Simulation summary

Co2HfSi [Fm-3m] by r²SCAN => 3d orbital population per Co atom (occupied states) 7.9, barycentre of the filled part of the Co 3d band referenced to the Fermi energy -2.28 eV, 5d orbital population per Hf atom (occupied states) 3.4, barycentre of the filled part of the Hf 5d band referenced to the Fermi energy -3.32 eV, 3p orbital population per Si atom (occupied states) 3.1, barycentre of the filled part of the Si 3p band referenced to the Fermi energy -4.33 eV
NbMnBa$_2$S$_6$ [Fm-3m] by r²SCAN => 5p orbital population per Ba atom (occupied states) 6.0, barycentre of the filled part of the Ba 5p band referenced to the Fermi energy -12.59 eV, 3d orbital population per Mn atom (occupied states) 5.3, barycentre of the filled part of the Mn 3d band referenced to the Fermi energy -3.28 eV, 4d orbital population per Nb atom (occupied states) 3.9, 3p orbital population per S atom (occupied states) 4.9
In$_6$La$_{11}$Si$_4$ [I4/mmm] by r²SCAN => 5p orbital population per In atom (occupied states) 2.1, barycentre of the filled part of the In 5p band referenced to the Fermi energy -1.48 eV, 3p orbital population per Si atom (occupied states) 3.0, barycentre of the filled part of the Si 3p band referenced to the Fermi energy -1.51 eV
Sr2Au4AlSn3 [P-4m2] by r²SCAN => 5p orbital population per Sn atom (occupied states) 3.2, barycentre of the filled part of the Sn 5p band referenced to the Fermi energy -3.03 eV